compound; system; method; remark; core-level C 1s binding-energy shift (relative to C bonded to H, 2 C and Sc in gaseous ScCp3) [eV]
low-cristobalite SiO2 (101) facet terminated by single silanols at 4.9/nm²; "C atom (in C10H10O3Sc; bonded to H, 2 C and Sc; C-C 1.47 to 1.52 Å, C-Sc 2.31 Å) of the adsorbed product of the step O-Sc(C5H5)2* + O3 → O-Sc(C5H5)(C5H5O3)* (earlier: ScCp3 binds at O-H and loses Cp as CpH), at a coverage of 0.61/nm²"; HSE06 ΔSCF on r2SCAN+rVV10 geometries; "not checked against measurements; the product may have lower forms"; -0.68